First-principles data

Ge4MoV [P21/m, No. 11], (100) facet, 12.6 Å thick film | PBEsol | D(E) averaged from about 0.2 eV below to about 0.2 eV above E_F: 0.732 states/eV per atom
CoSi2TiZr [I-4m2, No. 119] | PBEsol | D(E) averaged from about 0.2 eV below to about 0.2 eV above E_F: 0.942 states/eV per atom | spin polarisation of the electronic states near the Fermi level: 34.03 % | maximum site-projected spin moment: 0.655 μB
C11b tungsten disilicide, (001) facet, 7.8 Å thick film | PBEsol | D(E) averaged from about 0.2 eV below to about 0.2 eV above E_F: 0.592 states/eV per atom
In [P63/mmc], (10-10) surface, 8.7 Å film | PBE+D3 | D(E) averaged from about 0.2 eV below to about 0.2 eV above E_F: 0.485 states/eV per atom
AsNbP, (100) surface slab, ~8 Å thick, indexed on the ordered crystal's axes, outermost As replaced by Ge | PBEsol | D(E) averaged from about 0.2 eV below to about 0.2 eV above E_F: 0.504 states/eV per atom
AsSr [P-62m, No. 189], (10-10) facet, 21.4 Å thick film | PBE (remark: doubtful) | D(E) averaged from about 0.2 eV below to about 0.2 eV above E_F: 0.143 states/eV per atom
NbSe4W [C2/m, No. 12], two-dimensional (2D) nanosheet, 2-layer-thick film | PBE+D3(BJ) | D(E) averaged from about 0.2 eV below to about 0.2 eV above E_F: 0.544 states/eV per atom
W2MoGeSi5 [Cm], (010) surface, 4.5 Å film | r2SCAN | D(E) averaged from about 0.2 eV below to about 0.2 eV above E_F: 0.477 states/eV per atom
gold (Au), (111) surface slab, approximately 12 Å thick, with Ni on the outermost Au sites | PBE | D(E) averaged from about 0.2 eV below to about 0.2 eV above E_F: 1.448 states/eV per atom | spin polarisation of the electronic states near the Fermi level: -76.35 % | maximum site-projected spin moment: 0.723 μB
MnAu2 [I4/mmm], (001) surface, 4.3 Å film | PBE | D(E) averaged from about 0.2 eV below to about 0.2 eV above E_F: 0.417 states/eV per atom | spin polarisation of the electronic states near the Fermi level: -23.68 % | maximum site-projected spin moment: 4.126 μB
NiCuSb2 [P-3m1] | PBEsol | D(E) averaged from about 0.2 eV below to about 0.2 eV above E_F: 0.388 states/eV per atom | average electron speed at the Fermi level: 7.282 10⁵ m/s
Al4CuRh [I422, No. 97] | LDA (remark: doubtful) | D(E) averaged from about 0.2 eV below to about 0.2 eV above E_F: 0.381 states/eV per atom